crystal, case, theory, remark, domain wall width w_shear (FK model) [nm]
a bilayer of GaSe-type In2SSe (S-In-In-Se from the bottom) on GaSe-type In2SSe (Se-In-In-S from the bottom) sliding from AbbA BccB to AbbA CaaC stacking, "sites lettered from the bottom, anions in capitals", r²SCAN+rVV10, this method missed its lab check, 3.25
a bilayer of α-In2Se3-type In2S3 (fourfold side down) on α-In2Se3-type In2S3 (fourfold side up) sliding from AcBbA BcCaB to AcBbA CaAbC stacking, "at -2% biaxial strain, sites lettered from the bottom, anions in capitals", rev-vdW-DF2, "the same calculation in r2SCAN+rVV10 missed its lab check; a layer's own planes slip at some shifts, so it may keep its form only by symmetry", 3.71
a bilayer of α-In2Se3-type Al2Te3 (fourfold side down) on α-In2Se3-type Al2Te3 (fourfold side up) sliding from AcBbA BcCaB to AcBbA CaAbC stacking, "sites lettered from the bottom, anions in capitals", rev-vdW-DF2, the same calculation in r2SCAN+rVV10 missed its lab check; sensitive to the choice of valence shells, 4.04
a bilayer of SnSSe (S-Sn-Se from the bottom) on SnSSe (Se-Sn-S from the bottom) sliding from AcB CaB to AcB AbC stacking, "sites lettered from the bottom, anions in capitals", r²SCAN+rVV10, this method missed its lab check, 3.62
"WSSe bilayer on the AbA BcB-to-AbA CaC sliding path, upper layer S-W-Se and lower layer Se-W-S (bottom to top)", "+2% in-plane biaxial strain, sites labeled bottom to top, uppercase for anions and lowercase for cations", rev-vdW-DF2, the same calculation in r2SCAN+rVV10 missed its lab check; sensitive to the choice of valence shells, 3.75
bilayer of H-WSeTe (Te-W-Se from the bottom) on H-WSeTe (Se-W-Te from the bottom) sliding from AbA BcB to AbA CaC stacking, "stacking notation starts at the bottom, capitals mark anions", LDA, the same calculation in r2SCAN+rVV10 missed its lab check, 3.89